Calculated properties

At the level of a mean-field microkinetic model on rev-vdW-DF2 (worse than guessing on published processes), thermal ALD of CuAl2 on Al/Cu-terminated θ-CuAl2(101) from Cu(dmap)2, then Al(CH3)3 (doses: 10 Pa for 2 s then 100 Pa for 10 s, with 5 s purges, dmap: 1-dimethylamino-2-propoxide) (remark: this model missed its lab check; the precursor already loosens a ligand as it lands; the model has no sink for the precursor's carbon, so any that stays limits growth; saturation is unsure, as dense layers rebuild the surface; no growth of CuAl2, with solid C favoured; that may be false, as this functional puts deposition too far uphill) shows a net growth per cycle (GPC) of Al at 100 °C of 0.00 atoms/nm² and a net growth per cycle (GPC) of Cu at 100 °C of 0.0069 atoms/nm².
According to a mean-field microkinetic model on optB88-vdW//rev-vdW-DF2 (worse than guessing on published processes), thermal ALD of NiAl on Al-terminated NiAl(100) from Ni(iPr-dad)2, then Al(CH3)2Cl, then H2 (doses: 10 Pa for 2 s then 100 Pa for 10 s then 100 Pa for 10 s, with 5 s purges, iPr-dad: 1,4-diisopropyl-1,4-diazabutadiene) (remark: this model missed its lab check; the model has no sink for the precursor's carbon, so any that stays limits growth; some by-products' volatility is assumed; saturation is unsure, as dense layers rebuild the surface; the cycles deposit an excess of the co-reactant's metal, with solid AlN favoured; the co-reactant alone keeps depositing its own metal) has a net growth per cycle (GPC) of Al at 400 °C of 6.2 atoms/nm² and a net growth per cycle (GPC) of Ni at 400 °C of 0.00 atoms/nm².
At the level of a mean-field microkinetic model on r²SCAN+rVV10//rev-vdW-DF2 (worse than guessing on published processes), thermal ALD of Ni2Al3 on Al-terminated Ni2Al3(10-11) from Ni(iPr-dad)2, then AlI3, then H2 (doses: 10 Pa for 2 s then 100 Pa for 10 s then 100 Pa for 10 s, with 5 s purges, iPr-dad: 1,4-diisopropyl-1,4-diazabutadiene) (remark: this model missed its lab check; the precursor already loosens a ligand as it lands; the model has no sink for the precursor's carbon, so any that stays limits growth; no growth of Ni2Al3, with solid AlN favoured; that may be false, as this functional puts deposition too far uphill; not yet steady) shows a net growth per cycle (GPC) of Al at 400 °C of -0.021 atoms/nm² and a net growth per cycle (GPC) of Ni at 400 °C of -0.013 atoms/nm².
At the level of a mean-field microkinetic model on r²SCAN+rVV10//rev-vdW-DF2 (worse than guessing on published processes), thermal ALD of CuAl on Al/Cu-terminated η2-CuAl(001) (axes b < c < a) from [CuI]3, then Al(N(CH3)2)3, then H2 (doses: 10 Pa for 2 s then 100 Pa for 10 s then 100 Pa for 10 s, with 5 s purges) (remark: this model missed its lab check; growth may be false or begin too cold, as the functionals may put it too far downhill; growth from the precursor alone may be false; unlimited, CVD-like growth from an endless supply of gas, off the film's composition; the co-reactant alone keeps depositing its own metal) shows a net growth per cycle (GPC) of Al at 300 °C of 1200 atoms/nm², a net growth per cycle (GPC) of Cu at 300 °C of 2200 atoms/nm², a net growth per cycle (GPC) of Al at 400 °C of 100000 atoms/nm² and a net growth per cycle (GPC) of Cu at 400 °C of 41000 atoms/nm².